First-principles data

compound; space group; system; method; remark; result; experimental value
Mg2CdZnTe4; Cm; -; LDA; doubtful: it includes the strain energy of another functional's geometry; energy of mixing from Cd3ZnTe4 and Mg3ZnTe4 in the Cm structure 0.986 meV/atom; -
tetragonal Sc-Fe-Al compound ScFeAl5; P4/mmm, #123; neutral Sc_Al (12-fold site), simulation box of 28 atoms; r2SCAN; doubtful: the average over energy may be far from the value at the Fermi level itself, and can even change the other way; density of states within about 0.4 eV of the Fermi level 0.457 states/eV per atom; -
trigonal HfSiC2; P3m1, #156; neutral Vac_Hf (site 2 of 4), simulation box of 48 atoms; HSE06; -; "calculated widest gap near the Fermi level 1.152 eV; calculated gap between filled and empty levels 0.024 eV"; -
monoclinic Pd-Au-In compound Pd5AuIn6 (0 0 1) surface; P2/m, #10; 14.0 Å thick film; HSEsol; doubtful: it includes the strain energy of another functional's geometry; surface energy 0.99 J/m2; -
monoclinic AgMnBr3 (silver manganese bromide); C2/m, #12; -; PBEsol+U; -; largest spin moment on one atom 4.594 μB; -
monoclinic HfTiGe2O8; Pm, #6; S_O (site 7 of 8), 1 in every 32 substituted; HSE06; doubtful: the cells may differ in a second way, such as a distortion that only some of them made, so their differences needn't come from the stated change; substitution energy 2.72 eV; -
rhombohedral Y2SnC (yttrium tin carbide); R-3m, #166; -; SOGGA; doubtful: it includes the strain energy of another functional's geometry; formation energy -0.58 eV/atom; -
TiTa2NbMo4; R-3m; (11-20) surface, 6.8 Å film; HSE06; doubtful: it includes the strain energy of another functional's geometry; surface energy 2.84 J/m2; -
V11Fe; Immm; (001) surface, 12.4 Å film; r2SCAN+rVV10; -; calculated band gap 0.00 eV; -
Ir4CoAl5; P4/mmm; (110) surface, 8.4 Å film; PBEsol; -; surface energy 2.25 J/m2; -
CaY2Cu; P4/mmm; (110) surface, 4.9 Å film; HSE06; -; density of states within about 0.2 eV of the Fermi level 0.514 states/eV per atom; -
monoclinic Ca2WSeO8; P2/c, #13; -; r2SCAN; -; volume 12.8 Å³/atom; -
monoclinic TaNb4Ge3 (tantalum niobium germanide); C2/c, #15; neutral Nb_Ge (next to 8 Nb and 2 Ta), simulation box of 32 atoms; r2SCAN; -; density of states within about 0.4 eV of the Fermi level 0.563 states/eV per atom; -
Sr2ZnGe2OS6; P-421m; N substituting for S (next to 1 Ge), 1 in 12; r2SCAN; -; "net spin moment of the cell 0.999 μB; largest spin moment on one atom 0.560 μB"; -
rhombohedral Nb-Co-Ni compound NbCo2Ni (0001) surface; R-3m, #166; 6.2 Å thick film; PBEsol; -; net magnetic moment 0.34 μB/atom; -
Nb4AlC2P; P-6m2; neutral Al-on-Nb antisite (site 1 of 2), 32-atom cell, from the pure elements; PBEsol; -; formation energy 2.44 eV; -
BeP2; C2/c; Cl substituting for Be (site 2 of 2), 1 in 8; PBEsol; doubtful; substitution energy 2.63 eV; -
monoclinic MgCu2SiSSe3 (0 1 0) surface; Cm, #8; 7.9 Å thick film; r2SCAN; -; electron affinity 3.65 eV; -
orthorhombic Fe5Si3 (iron silicide); Cmmm, #65; -; LDA; -; net magnetic moment 0.47 μB/atom; Fe5Si3 (D8_8 (Mn5Si3 type), P63/mcm): saturation moment per atom 0.606 μB (0 K)
tetragonal Ag3Ga2AlSe6 (silver gallium aluminum selenide); I-4, #82; -; HSE06; doubtful: it includes the strain energy of another functional's geometry; formation energy -0.65 eV/atom; -
tetragonal Sr-Mg-Al compound Sr2MgAl7; P-4m2, #115; Si_Al (site 3 of 5), 1 in every 28 substituted; PBEsol; -; density of states within about 0.4 eV of the Fermi level 0.285 states/eV per atom; -
tetragonal Ta-V-Fe compound TaV2Fe3; P4/mmm, #123; -; PBEsol; -; bulk modulus 256 GPa; -
orthorhombic Ca2SiTe4; Cmmm, #65; -; PBEsol; -; volume 33.1 Å³/atom; -
double perovskite La2ZnPtO6 (0 1 0) surface; -; 11.4 Å thick film; rMS-RPBEl; -; ionization energy 4.99 eV; -